Within one-shot HSE06 on r²SCAN+rVV10 orbitals and geometries, a free-standing (100) slab of polar orthorhombic (Pca21) Hf₀.₅Zr₀.₅O₂ with 6 cation layers (polar axis c, Hf and Zr in alternate planes, 1×2 cell, bare, doped with 1 Ce for Hf per 51 Å² cell, dopants in the outermost cation layer at the face with the lower vacuum level before doping) (remark: the same calculation in r2SCAN+rVV10 missed its lab check; the doped film is only metastable; includes a lasting rearrangement of the host) is found to have an energy change on moving Ce from the film's middle to the site, negative if favorable of -0.891 eV per Ce.